We ran r2SCAN on a (210)-oriented surface of MoNb (Pm-3m, No. 221) and found that its surface energy σ is 3.09 J m⁻². When a (110)-oriented surface of Th₂Al₃Ga₉La₂Ba₂N₁₈ (P1, No. 1) is calculated with PBEsol, the surface energy σ is 1.15 J m⁻².